Task: estimate the DFT-HSE06 result for SrCaHf2O6 [Pmn21].
Answer: calculated Eg^dir 6.056 eV

Task: estimate the DFT (LDA) result for Pb4GeS4Se [R3m].
Answer: calculated Eg^dir 0.410 eV

Task: estimate the PBEsol+D3 result for C6H14N2 [P21/c] (+2.25% biaxial strain in the (001) plane).
Answer: calculated Eg^dir 4.417 eV

Q: What does MGGAC give for Cs4Ag2PAs [Amm2] (+0.8% biaxial strain in the (100) plane)?
A: The calculated Eg^dir is 1.470 eV.

Task: estimate the GW (G₀W₀@r²SCAN) result for Zr4Pt4SnGeSi2 [Pm].
Answer: calculated Eg^dir 1.586 eV

Task: estimate the DFT-HSE06 result for Sr2MgCl6 [C2/m].
Answer: calculated Eg^dir 5.668 eV and 50th-percentile optical transition energy 10.80 eV

Q: What does GW (G₀W₀@r²SCAN) give for InGaAlSb3 [Cm] (+1.5% uniaxial strain along [001])?
A: The calculated Eg^dir is 1.068 eV.

Task: estimate the DFT-HSE06 result for ZrPt2Se5Te [Cm].
Answer: calculated Eg^dir 1.016 eV

Q: What does GW (G₀W₀@r²SCAN) give for Ba2BiBr [R-3m] (with the lattice vectors of Ba2BiI)?
A: The calculated Eg^dir is 1.932 eV.

Q: What does GLLB-SC give for GaAl5P6 [P31m]?
A: The calculated Eg^dir is 3.296 eV.

Q: What does rMS-RPBEl give for MgAg2ZrSe4 [I-4] ((001) biaxial strain, ε∥ = +3.6%, ε⊥ = 0)?
A: The calculated Eg^dir is 2.215 eV.

Task: estimate the DSH result for RbLiCuAs [P21/m] ((001)-plane biaxial strain: +3%).
Answer: calculated Eg^dir 1.962 eV

Q: What does HSE06+D3 give for C8H2F4O4 [C2/m] (at 4.5 GPa)?
A: The calculated Eg^dir is 5.306 eV and the hole effective mass (harmonic mean over directions) is 3.956 mₑ.

Q: What does HSE06+D3(BJ) give for cadmium telluride [P-3m1]?
A: The calculated Eg^dir is 1.752 eV.
Measurements on CdTe (sphalerite, F-43m) find a band gap of 1.5 eV (at Γ).

Q: What does M06-HF give for SnWS4 [R3m]?
A: The calculated Eg^dir is 4.444 eV.

Task: estimate the HSEsol result for TiSOCl6 [P-1] ((001) biaxial strain, ε∥ = -3%, ε⊥ = 0).
Answer: calculated Eg^dir 3.609 eV

Q: What does PBEsol+D3 give for Li2AgAsI6 [R-3] (at 6 GPa)?
A: The calculated Eg^dir is 1.971 eV.

Q: What does DFT-r2SCAN give for cesium lead iodide [Cmcm] ((001)-plane biaxial strain: +0.8%)?
A: The calculated Eg^dir is 2.785 eV.

Task: estimate the CAM-B3LYP result for Li2TiBr6 [P-31m].
Answer: calculated Eg^dir 5.672 eV

Q: What does DFT-r2SCAN give for RbSrSb [P63/mmc]?
A: The calculated Eg^dir is 1.108 eV.

Q: What does AM05+U give for Ba2CeSnO6 [Fm-3m]?
A: The calculated Eg^dir is 2.409 eV.

Q: What does rSCAN give for LuTaSe4 [P2/c]?
A: The calculated Eg^dir is 0.839 eV.

Q: What does mBEEF give for Hg2Cd3Se4Te [Imm2]?
A: The calculated Eg^dir is 0.150 eV.

Task: estimate the evGW0@r²SCAN result for C12H10Br2ZnN2O4 [P-1].
Answer: calculated Eg^dir 5.321 eV